First-principles data

Q: What does r2SCAN+rVV10 give for NaZnMoO4(OH) (Pnma)?
A: The density is 4.06 g/cm³, the energy above competing phases is -1 meV/atom and the cohesive energy is 4.74 eV/atom.
As measured, it has a density of 3.965 g/cm³ (single crystal, calculated from lattice parameters, X-ray).

Q: What does r2SCAN+rVV10 give for KZnB3H12 (R3)?
A: The density is 1.34 g/cm³, the energy above competing phases is 21 meV/atom and the cohesive energy is 3.11 eV/atom.

Q: What does r²SCAN give for Cs3P7 (P41)?
A: The density is 2.89 g/cm³, the energy above competing phases is -45 meV/atom and the cohesive energy is 3.13 eV/atom.

Task: estimate the r²SCAN result for PdLaO2F (Pnma).
Answer: density 6.80 g/cm³ and cohesive energy 5.39 eV/atom

Q: What does r²SCAN give for BeIr2ThSi (I4mm)?
A: The density is 13.15 g/cm³, the energy above competing phases is 5 meV/atom, the cohesive energy is 6.70 eV/atom and the states at Fermi level is 0.49 per eV per atom.

Q: What does r2SCAN+rVV10 give for NaAcS2 (R-3m)?
A: The density is 4.84 g/cm³, the energy above competing phases is 6 meV/atom and the cohesive energy is 4.89 eV/atom.

Q: What does r²SCAN give for VNbK2O6 (Pm)?
A: The density is 4.23 g/cm³ and the cohesive energy is 5.59 eV/atom.

Q: What does optB86b-vdW give for Al3PS3 (Cm)?
A: The density is 2.32 g/cm³ and the energy above competing phases is 44 meV/atom.

Q: What does r²SCAN give for PbAgBa4P (I212121)?
A: The density is 5.44 g/cm³, the energy above competing phases is 96 meV/atom and the cohesive energy is 3.19 eV/atom.

Q: What does r²SCAN give for MgNbPt (F-43m)?
A: The density is 8.86 g/cm³, the energy above competing phases is 311 meV/atom, the cohesive energy is 4.95 eV/atom and the states at Fermi level is 1.16 per eV per atom.

Task: estimate the r2SCAN+rVV10 result for ThCuBeSi2 (I-4m2).
Answer: density 7.50 g/cm³, energy above competing phases 54 meV/atom, cohesive energy 5.26 eV/atom and states at Fermi level 0.40 per eV per atom

Task: estimate the r²SCAN result for InDy2Ge2 (P4/mbm).
Answer: density 8.63 g/cm³, energy above competing phases -1 meV/atom and states at Fermi level 0.45 per eV per atom

Task: estimate the r²SCAN result for SrSbS2Cl (Pnma).
Answer: density 3.82 g/cm³, energy above competing phases 36 meV/atom and cohesive energy 3.79 eV/atom

Task: estimate the r2SCAN+rVV10 result for HgBaO2 (R-3m).
Answer: density 6.57 g/cm³, energy above competing phases -127 meV/atom and cohesive energy 3.96 eV/atom

Q: What does r2SCAN+rVV10 give for Cs4Te2Cl3 (P4/mmm)?
A: The density is 4.37 g/cm³, the energy above competing phases is 42 meV/atom, the cohesive energy is 3.12 eV/atom and the states at Fermi level is 0.07 per eV per atom.

Task: estimate the r2SCAN+rVV10 result for Pb2PoTe (P4/mmm).
Answer: density 8.85 g/cm³, energy above competing phases 4 meV/atom and cohesive energy 3.20 eV/atom

Task: estimate the r²SCAN result for ThLi2P2 (P-3m1).
Answer: density 4.92 g/cm³, energy above competing phases -44 meV/atom and cohesive energy 4.40 eV/atom

Q: What does r²SCAN give for AuLiNa (Imma)?
A: The density is 6.46 g/cm³, the energy above competing phases is 15 meV/atom, the cohesive energy is 2.39 eV/atom and the states at Fermi level is 0.30 per eV per atom.

Task: estimate the r2SCAN+rVV10 result for Tl2InBr2Cl (P-3m1).
Answer: density 6.75 g/cm³, energy above competing phases 30 meV/atom and cohesive energy 2.89 eV/atom

Task: estimate the r²SCAN result for Be4MgS5 (C2).
Answer: density 2.31 g/cm³, energy above competing phases 50 meV/atom and cohesive energy 4.43 eV/atom

Q: What does r²SCAN give for SnP (P-3m1) (no spin)?
A: The density is 4.59 g/cm³, the cohesive energy is 3.29 eV/atom and the states at Fermi level is 0.028 per eV per atom.
Experimentally, SnP (hexagonal) has a density of 4.98 g/cm³ (298 K).

Q: What does r²SCAN give for Pt2PdZnO6 (Cmmm)?
A: The density is 9.80 g/cm³, the energy above competing phases is -38 meV/atom and the cohesive energy is 4.26 eV/atom.

Q: What does r²SCAN give for NbZr11SbTe3 (P1)?
A: The density is 7.32 g/cm³, the energy above competing phases is 35 meV/atom, the cohesive energy is 5.44 eV/atom and the states at Fermi level is 0.73 per eV per atom.

Q: What does r2SCAN+rVV10 give for LiScMg2Si2 (P-4m2)?
A: The density is 2.08 g/cm³, the energy above competing phases is 117 meV/atom and the cohesive energy is 3.51 eV/atom.